DFT results

Crystal & Symmetry & Functional & Computed band gap E$_g$ [eV] & expt. \\
\hline
HfNiIrSn & F-43m, no. 216 & r2SCAN & 0.00 & - \\
Tl$_2$Ca(CO$_3$)$_2$ & R-3m, no. 166 & HSE06 & 4.93 & - \\
EuH$_2$P$_2$O$_7$ & C2/c, no. 15 & HSE06 & 2.97 & - \\
SnSbAs & Imm2 & r2SCAN+rVV10 & 0.00 & - \\
Na3Cu2O4 & P21/c & HSE06 & 1.84 & - \\
ScTiSbO6 & P-31c & HSE06 & 4.44 & - \\
Gd$_3$InN & Pm-3m, no. 221 & r2SCAN & 0.00 & - \\
C$_{14}$H$_{14}$Cl$_2$CuN$_2$O & P2$_1$, no. 4 & HSE06 & 3.31 & - \\
Na$_6$H$_5$Cl & C2/m, no. 12 & HSE06 & 5.14 & - \\
Fe3Cr2V(PO4)6 & P1 & HSE06 & 2.45 & - \\
CsLiZrSe$_3$ & P2$_1$/m, no. 11 & HSE06 & 1.79 & - \\
K2UAs2Se6 & P-1 & HSE06 & 2.30 & - \\
Sr$_{12}$Cu$_5$In & Immm, no. 71 & r2SCAN & 0.00 & - \\
NH$_4$FeMo$_2$O$_8$ & Pnma, no. 62 & HSE06 & 3.83 & - \\
CuMn$_2$O$_5$ & Cc, no. 9 & HSE06 & 1.47 & - \\
IrPTe & Pmn2$_1$, no. 31 & r2SCAN & 0.49 & - \\
TlHg$_2$TcF$_6$ & P2$_1$/m, no. 11 & r2SCAN+rVV10 & 0.14 & - \\
Mg2Rh5P3 & Cmc21 & r2SCAN & 0.00 & - \\
K$_3$NpSi$_2$O$_8$ & C2/m, no. 12 & r2SCAN & 1.22 & - \\
dichloroquinacridone & P-1, no. 2 & HSE06 & 1.91 & - \\
Chevrel phase YbMo$_6$Se$_8$ & - & HSE06 & 0.00 & band gap 0 eV (hR15, a metal, no gap) \\
Y$_2$In$_3$PuTe$_6$ & C2/m, no. 12 & HSE06 & 0.56 & - \\
Li$_2$NbCl$_6$ & Pnnm, no. 58 & HSE06 & 1.72 & - \\
Ba$_3$Ni & Cmmm, no. 65 & r2SCAN+rVV10 & 0.00 & - \\